Simulation summary

dissociative electron attachment to gas-phase NiClBr yielding NiCl⁻ + Br
functional: r2SCAN-D4//ωB97X-D3(BJ)
remark: not checked against measurements; a ground state's spin is unsure
0 K thermochemical threshold energy: 2.12 eV

the gas-phase dissociative electron attachment e⁻ + AlH2(OSiH3) → AlH2 + SiH3O⁻
functional: ωB97M-V//ωB97X-D3(BJ)
remark: not checked against measurements
0 K thermochemical threshold energy: 2.68 eV

gas-phase DEA pathway from SnH3(NCO) to the fragment anion NCO⁻ and its neutral counterpart SnH3
functional: ωB97M-V//ωB97X-D3(BJ)
remark: not checked against measurements
0 K thermochemical threshold energy: 0.38 eV

gas-phase dissociative ionization e⁻ + RhMeF2 → RhF2 + CH3⁺ + 2 e⁻
functional: B2GP-PLYP-D3(BJ)//ωB97X-D3(BJ)
remark: not checked against measurements
0 K thermochemical threshold energy: 11.58 eV